First-principles data

| Crystal | Space group | Case | Functional | Remark | E$_{form}$ [eV] |
|---|---|---|---|---|---|
| Sn$_3$Ge$_7$Si$_2$ | C2 | neutral Ge vacancy (site 6 of 6), relative to the pure elements, supercell of 36 atoms | r²SCAN+SOC | doubtful: it includes the strain energy of another functional's geometry | 2.81 |
| ScV$_3$B$_8$ | P6/mmm | neutral B vacancy (site 2 of 2), relative to the pure elements, supercell of 48 atoms | r²SCAN+D3(BJ)-ATM | - | 1.21 |
| BaCuAs | P6$_3$/mmc | neutral Cu vacancy, relative to the pure elements, supercell of 24 atoms | rMS-RPBEl | doubtful: it includes the strain energy of another functional's geometry | 0.33 |
| Zr2PdNiCu2Ga2 | P-4m2 | neutral Cu vacancy (8-fold site), 32-atom cell, from the pure elements | r²SCAN+rVV10 | - | -0.09 |
| Hf$_2$Ta$_5$MoC$_6$ | P1 | neutral Mo-on-Hf antisite (site 2 of 2), relative to the pure elements, supercell of 28 atoms | r²SCAN | - | 2.04 |
| MnRhCoZn | F$\bar{4}$3m | neutral Co-on-Zn antisite, relative to the pure elements, supercell of 32 atoms | GGA-PBEsol | - | 0.92 |
| ordered Sr$_{0.5}$Ca$_{0.5}$Bi$_3$ | P4/mmm | neutral Bi-on-Ca antisite, relative to the pure elements, supercell of 32 atoms | MS1 | doubtful: it includes the strain energy of another functional's geometry | 2.98 |
| CdSnSeTe | R3m | neutral Te-on-Se antisite, 28-atom cell, from the pure elements | optB88-vdW | doubtful: it includes the strain energy of another functional's geometry | 0.25 |
| Sr3La4O9 | R3 | neutral O vacancy (site 3 of 3), 32-atom cell, from the pure elements | HSE | doubtful: it includes the strain energy of another functional's geometry | 6.25 |
| Y$_4$As$_3$Te | Pmmm | neutral Y vacancy (site 2 of 3), relative to the pure elements, supercell of 32 atoms | GGA-PBEsol | - | 3.94 |
| ZrTiSi$_2$Se$_2$ | P4mm | neutral Ti vacancy, relative to the pure elements, supercell of 48 atoms | DFT-LDA | doubtful: it includes the strain energy of another functional's geometry | 4.04 |
| Ti5TaAl2C4 | P-3m1 | neutral C vacancy (next to 6 Ti), 48-atom cell, from the pure elements | SevenNet-l3i5 (machine-learned potential) | - | 1.99 |
| TiN$_3$Cl$_3$ | P$\bar{1}$ | neutral Ti vacancy, relative to the pure elements, supercell of 28 atoms | DFT-LDA | doubtful: it includes the strain energy of another functional's geometry | 10.39 |
| Bi$_2$Sb$_4$S$_2$Te$_7$ | P3m1 | neutral Te vacancy (site 3 of 7), relative to the pure elements, supercell of 45 atoms | TM | doubtful: it includes the strain energy of another functional's geometry | 1.43 |
| MgZn3Se3Te | P3m1 | neutral Mg interstitial, 32-atom cell, from the pure elements | optB88-vdW | doubtful: it includes the strain energy of another functional's geometry | 0.99 |
| MgAu$_{14}$Al | P4/mmm | neutral Au vacancy (site 5 of 5), relative to the pure elements, supercell of 32 atoms | GGA-PBEsol | - | 0.66 |
| Y$_3$NiIn$_3$Si$_2$ | P31m | neutral Y vacancy, relative to the pure elements, supercell of 27 atoms | DFT-LDA | doubtful: it includes the strain energy of another functional's geometry | 3.30 |
| GdMnSi | P4/nmm | neutral Si vacancy, relative to the pure elements, supercell of 24 atoms | SevenNet-0 (machine-learned potential) | - | 2.74 |
| Sn$_3$Si$_5$C$_2$Ge$_6$ | P1 | neutral H interstitial, relative to the pure elements, supercell of 32 atoms | LAK | doubtful: it includes the strain energy of another functional's geometry | -0.80 |
| V$_2$WB$_6$ | P6/mmm | neutral B vacancy, relative to the pure elements, supercell of 27 atoms | GGA-PBEsol | - | -0.02 |
| V$_{12}$Ga$_3$Sn | Pmmm | neutral vanadium-on-Ga antisite (site 2 of 2), relative to the pure elements, supercell of 32 atoms | GGA-PBEsol | - | 0.48 |
| ordered Sn$_{0.25}$Ge$_{0.5625}$Si$_{0.1875}$ | P1 | neutral Ge vacancy (site 3 of 9), relative to the pure elements, supercell of 32 atoms | HSE | doubtful: it includes the strain energy of another functional's geometry | 2.00 |
| Be17Ta2 | R-3m | neutral Be vacancy (10-fold site), 38-atom cell, Ta-rich | GGA-PBEsol | - | 1.36 |
| K$_2$Sc$_2$As$_2$O | I4/mmm | neutral As interstitial, relative to the pure elements, supercell of 35 atoms | DFT-LDA | doubtful: it includes the strain energy of another functional's geometry | 1.50 |